When PuU2Ba3O9 (Cm) is calculated with r²SCAN+U, the magnetic moment on the plutonium atom is 4.24 Bohr magnetons. When Al2Rh3Mn (P-3m1) is calculated with r²SCAN, the magnetic moment on the manganese atom is 3.87 Bohr magnetons and the magnetic moment on the aluminum atom is -0.03 Bohr magnetons. We ran r²SCAN on ordered Hf0.25Zr0.75Nb2 (R3m) and found that its magnetic moment on the hafnium atom is 0.15 Bohr magnetons. When Ba2Eu2BiAsO (I4mm) is calculated with r²SCAN+rVV10, the magnetic moment on the europium atom is 6.65 Bohr magnetons, the magnetic moment on the bismuth atom is -0.05 Bohr magnetons, the magnetic moment on the arsenic atom is -0.07 Bohr magnetons and the magnetic moment on the oxygen atom is -0.08 Bohr magnetons. We ran r²SCAN on Sn3Pt12Cr (P4/mmm) and found that its magnetic moment on the chromium atom is 3.21 Bohr magnetons. When AuPtPd3 (P2_1/c) is calculated with r²SCAN, the magnetic moment on the platinum atom is 0.43 Bohr magnetons and the magnetic moment on the gold atom is 0.05 Bohr magnetons. When CoCu3Cs2F12 (C2/m) is calculated with r²SCAN+U, the magnetic moment on the cobalt atom is 3.02 Bohr magnetons. We ran r²SCAN+rVV10 on CeYBr5 (P21/m) and found that its magnetic moment on the cerium atom is 1.30 Bohr magnetons and its magnetic moment on the yttrium atom is 0.17 Bohr magnetons.